compound	space group	method	absorption of a small sphere in water (400 to 700 nm) [μm²/μm³]	absorption of a small sphere in water (700 to 1350 nm) [μm²/μm³]
tetragonal NiCr₄V₅	P4/mmm	r²SCAN	7.4	5.3
monoclinic Ru₂La₂CP₂	C2/m	r²SCAN	15	5.0
Ti4PdAl	P4/mmm	r²SCAN	15	3.6
cubic Zn₄MoNb	F4̄3m	r²SCAN	11	4.1
orthorhombic In₄RhCa	Cmcm	r²SCAN	18	4.4
orthorhombic Ni₂CaP₄	Fddd	r²SCAN	14	7.8
NaAg2	Fd-3m	r²SCAN	43	2.5
Sc8CoZn3	P63mc	r²SCAN	17	5.1
orthorhombic PtRhHf₂	Cmcm	r²SCAN	15	5.2
orthorhombic Zn₇Ag₅Y	Imm2	r²SCAN	23	2.0
hexagonal Mo₃Zr₄	P6/mmm	r²SCAN	10	2.8
Yb2Pd3AuSi4	P-4m2	r²SCAN	28	5.6
tetragonal Zn₄MgBa₂Ge₃	P4̄m2	r²SCAN	12	5.3
Pd12Cu3In	P4/mmm	r²SCAN	18	3.9
YMgPdZn	F-43m	r²SCAN	31	4.1
orthorhombic GaAu₅	Cmmm	r²SCAN	23	2.4
tetragonal SnPd₂Zr₂	P4/mbm	r²SCAN	12	3.9
tetragonal Pt₂CrNb	P4/mmm	r²SCAN	8.5	4.4
tetragonal Al₆NbZr	P4/mmm	r²SCAN	7.8	3.7
tetragonal CaSb₂P	P4mm	r²SCAN+rVV10	15	7.2
tetragonal AlPd₁₂Ti₃	P4/mmm	r²SCAN	8.6	1.9
tetragonal Pt₂NiCr	I4/mmm	r²SCAN	13	3.9
hexagonal Zn₃Au₂CuSc₃	P6̄2m	r²SCAN	20	5.5
NbMnNi2	P4/mmm	r²SCAN	8.4	3.2
orthorhombic MoNbC	Fdd2	r²SCAN	11	4.8
tetragonal Ru₃FeV₂	P4/mmm	r²SCAN	6.5	2.8
tetragonal Al₂Pd₂Mg	P4/mbm	r²SCAN	14	6.4
YRhPd2Ga4	R-3m	r²SCAN	20	6.5
orthorhombic AgRh₅Mg₆	Cmmm	r²SCAN	23	5.9
trigonal AuHf₃CN	P3̄m1	r²SCAN	22	5.3
tetragonal Cu₂SiTe₄	P4̄2m	r²SCAN+rVV10	11	21
monoclinic Sn₄Cu₂Ba₃	C2/m	r²SCAN	16	6.5